Task: estimate the GGA-PBEsol result for Sn₂Ge₃Si₃ (space group No. 156).
Answer: volume 24.3 Å³/atom

Task: estimate the rev-vdW-DF2 result for CaSnZnO₃ (space group No. 99).
Answer: unit cell dimension a 3.941 Å, c lattice constant 12.05 Å, density ρ 4.827 g cm⁻³ and mean distance to the closest neighbouring atom 2.133 Å

Q: What does PET-OMAD-S (machine-learned potential) give for TaNb3P4 (space group C2)?
A: The formation energy per atom is -1.08 eV per atom.

Task: estimate the GGA-PBE result for In₃AlO₆ (space group No. 146) (ε_biax = +2.4% in the (101̄0) plane, all other strains zero).
Answer: computed bandgap 1.24 eV

Q: What does GGA-PBE give for B₄N₃P (space group No. 8) (ε_biax = +1.5% in the (001) plane, all other strains zero)?
A: The computed bandgap is 1.85 eV.

Task: estimate the MACE-MPA-0 (machine-learned potential) result for Sr₂SnRuO₆ (space group No. 87).
Answer: formation energy per atom -2.10 eV per atom

Task: estimate the GGA-PBE result for TaZrMo₄ (space group No. 216) (pressurized to 10 GPa).
Answer: D(E) averaged from about 0.2 eV below to about 0.2 eV above EF 0.650 states/eV per atom

Task: estimate the GGA-PBE result for Pb₄Zn₂SeTe₅ (space group No. 6) ((010) in-plane biaxial strain of -1.6%).
Answer: total energy per atom referenced to zero strain 2.425 meV/atom and average in-plane stress (tensile positive) -0.667 GPa

Task: estimate the LDA (VWN) result for FePtPdNi (space group No. 47) (pressurized to 16 GPa).
Answer: net magnetization 1.10 Bohr magnetons per atom

Q: What does DFT-LDA give for TiAlCo4 (space group F-43m)?
A: The net magnetization is 0.00 Bohr magnetons per atom.

Task: estimate the PET-MAD-S 1.6 (machine-learned potential) result for Re₂N₃F₃ (space group No. 5).
Answer: bulk modulus 88 GPa

Task: estimate the HSE06@PBE result for NaInS₂ (space group No. 166) (lattice fixed to that of NaBiS₂).
Answer: computed lowest direct bandgap 2.407 eV